First-principles data

AgCoTe₄ (space group C2/m, No. 12) by r2SCAN+rVV10 => spectral reflectance R(λ) at 450 nm 55 %, spectral reflectance R(λ) at 550 nm 61 %, spectral reflectance R(λ) at 633 nm 59 %, spectral reflectance R(λ) at 650 nm 59 %
SrRu₂Ge₂ (space group Fddd, No. 70) by r2SCAN => spectral reflectance R(λ) at 450 nm 46 %, spectral reflectance R(λ) at 550 nm 43 %, spectral reflectance R(λ) at 633 nm 42 %, spectral reflectance R(λ) at 650 nm 42 %
ZnGa₂Al₂ (space group Ibam, No. 72) by r2SCAN => spectral reflectance R(λ) at 450 nm 83 %, spectral reflectance R(λ) at 550 nm 81 %, spectral reflectance R(λ) at 633 nm 80 %, spectral reflectance R(λ) at 650 nm 80 %
Sc2TiNi9 (space group P4/mmm) by r2SCAN => spectral reflectance R(λ) at 450 nm 61 %, spectral reflectance R(λ) at 550 nm 64 %, spectral reflectance R(λ) at 633 nm 67 %, spectral reflectance R(λ) at 650 nm 66 %
PdGaO2 (space group R-3m) by r2SCAN => spectral reflectance R(λ) at 450 nm 36 %, spectral reflectance R(λ) at 550 nm 30 %, spectral reflectance R(λ) at 633 nm 32 %, spectral reflectance R(λ) at 650 nm 32 %
Ho₂RhGe₂ (space group C2/m, No. 12) by r2SCAN => spectral reflectance R(λ) at 450 nm 43 %, spectral reflectance R(λ) at 550 nm 43 %, spectral reflectance R(λ) at 633 nm 47 %, spectral reflectance R(λ) at 650 nm 47 %
Sr₄Cu₃Zn (space group Pmm2, No. 25) by r2SCAN => spectral reflectance R(λ) at 450 nm 52 %, spectral reflectance R(λ) at 550 nm 67 %, spectral reflectance R(λ) at 633 nm 67 %, spectral reflectance R(λ) at 650 nm 66 %
Y₂RhAuGa₄ (space group Amm2, No. 38) by r2SCAN => spectral reflectance R(λ) at 450 nm 47 %, spectral reflectance R(λ) at 550 nm 52 %, spectral reflectance R(λ) at 633 nm 55 %, spectral reflectance R(λ) at 650 nm 55 %